hexagonal cerium cadmium phosphide CeCd3P3 [P63/mmc, No. 194]
functional: r²SCAN
mean electron mass: 8.20 electron masses

monoclinic copper scandium sulfide CuScS2 [C2/m, No. 12]
functional: r²SCAN
mean electron mass: 1.10 electron masses